| formula | system | theory | remark | result |
|---|---|---|---|---|
| Ag at the Σ13 (510)[001] symmetric tilt grain boundary in bcc Mo | one solute atom per 0.76 nm² | RPBE | the same calculation in r2SCAN missed its lab check | ΔE$_{seg}$ for the most stable segregation site, bulk Mo substitutional reference (negative = attractive) -1.18 eV |
| S-segregated Mo(001)/TiN(001) coincidence interface | one solute per 0.79 nm² of interface, lattice-matched at 8:9 surface cells with a 45° twist, mismatch strain of -0.7% and -0.7% taken up by TiN | GGA-PBEsol | not checked against measurements; an idealized interface, with no sites tried inside the TiN | ΔE$_{seg}$ for the most stable segregation site, bulk Mo substitutional reference (negative = attractive) -2.30 eV |
| interfacial Cu at coincident Mo(110)/Ru(0001) | substituting on the most open Mo site, one solute atom per 1.05 nm², matched at 15:16 surface cells, rotated by 24.7°, Ru strained by 3% and 0.9% | r²SCAN | not checked against measurements; an idealized interface, with no sites tried inside the Ru | segregation energy ΔE$_{seg}$ from a bulk Mo substitutional site (negative if bound) -0.52 eV |
| Si atom at the Mo/Ta coincidence interface with Mo(110) ∥ bcc Ta(110) | one solute atom per 0.63 nm², with Ta strained 1.1% and 1.1% to fit a 9:8 surface-cell match at 19.5° rotation | GGA-PBEsol | not checked against measurements; an idealized interface, with no sites tried inside the Ta; an atom of the conductor has entered the other material | ΔE$_{seg}$ for the most stable segregation site, bulk Mo substitutional reference (negative = attractive) -0.78 eV |
| Nb at the coincidence interface of Mo(110) with N-terminated wurtzite AlN(000-1) | one solute atom per 0.84 nm², matched at 6:5 surface cells, rotated by 19.5°, AlN strained by 1.4% and -0.6% | RPBE | not checked against measurements; an idealized interface, with no sites tried inside the AlN | ΔE$_{seg}$ for the most stable segregation site, bulk Mo substitutional reference (negative = attractive) -0.37 eV |
| P segregant at the O-terminated Mo(110)/SiO$_{2}$(0001) coincidence interface (SiO$_{2}$ as α-quartz) | lowest-energy interstitial site, 1 solute per 1.19 nm², 17:6 surface-cell coincidence, twist 4.7°, SiO$_{2}$ strain -0.9% and -4.3% | r²SCAN | not checked against measurements; an idealized interface, with no sites tried inside the SiO2; the partner has distorted | segregation energy ΔE$_{seg}$ from a bulk Mo substitutional site (negative if bound) -1.50 eV |
| S segregated to the coincidence interface between Mo(110) and Si-terminated 3C-SiC(111) | one solute per 0.84 nm² of interface, lattice-matched at 6:5 surface cells with a 19.5° twist, mismatch strain of 2.3% and 0.2% taken up by SiC | RPBE | not checked against measurements; an idealized interface, with no sites tried inside the SiC | ΔE$_{seg}$ for the most stable segregation site, bulk Mo substitutional reference (negative = attractive) -1.78 eV |